## Pb4Te3Se [P-43m]
PET-OMat-S+D3(BJ) (machine-learned potential) results
volume: 45.6 Å³/atom